CoLa [#194], Au-for-Co substitution, 1 of 16 replaced / r2SCAN (remark: doubtful: it includes the strain energy of another functional's geometry) / energy of substitution -0.81 eV
NiRuMo2, (100) film, approximately 8 Å in thickness, {110}-oriented with respect to the parent tetragonal axes / HSE06 / workfunction 4.43 eV
RuK2Br6(110) [#12], 11.7 Å thick / r2SCAN+D3(BJ) / CBM depth below vacuum 5.57 eV
Au3Sc(100) [#59], 4.8 Å thick / r2SCAN / surface energy 1.00 J/m²
CoPdPt2Se6 [R-3] / PET-OMat-S (machine-learned potential) / bulk elastic modulus 52 GPa
Hf3Pt2NiAl3 [P31m], neutral Pt-on-Hf antisite, 27-atom cell / PBEsol / electronic DOS in a window of about ±0.4 eV centered on the Fermi energy 0.474 states/eV per atom
NiCuAl2 [Fm-3m], (110) surface, 10.3 Å film / r2SCAN / surface energy 1.46 J/m²
InCo3Y3 [#63] / PBEsol+DMFT / largest long-lived d-shell local moment in the paramagnetic state 0.340 μ_B / largest instantaneous d-electron local moment 1.490 μ_B
AlCo2Ti2(100) [#127], 13.5 Å thick / LDA (remark: doubtful: it includes the strain energy of another functional's geometry) / surface energy 2.47 J/m²
Ni2CoTiSi2 [#11], neutral Ni-site vacancy (4-fold site), pure-element reservoirs, 24-atom supercell / r2SCAN-L (remark: doubtful: it includes the strain energy of another functional's geometry) / defect formation energy 1.55 eV
Sn2CoZr6 [#189], neutral Sn-site vacancy, pure-element reservoirs, 27-atom supercell / MACE-MPA-0 (machine-learned potential) / defect formation energy 3.26 eV
Al7P3As4 [#1], neutral Al-site vacancy (site 6 of 7), 28-site supercell / PBEsol (remark: doubtful) / total spin magnetic moment of the cell 0.444 μ_B / maximum atom-resolved spin moment 0.083 μ_B
In3S4 [I41/amd], Al substituting for In (4-fold site), 1 in 12 / PBEsol / energy of substitution -0.97 eV
Ag2LaO4 [#88], neutral La-site vacancy, 28-site supercell / r2SCAN / electronic DOS in a window of about ±0.4 eV centered on the Fermi energy 0.328 states/eV per atom
CaAu2In [P63/mmc], Sn substituting for In, 1 in 8 / PBEsol / electronic DOS in a window of about ±0.4 eV centered on the Fermi energy 0.385 states/eV per atom
AlPt2Mn, (110) film, slab thickness of about 12 Å / PBEsol+DMFT (remark: not the ground state) / largest long-lived d-shell local moment in the paramagnetic state 4.198 μ_B / largest instantaneous d-electron local moment 4.263 μ_B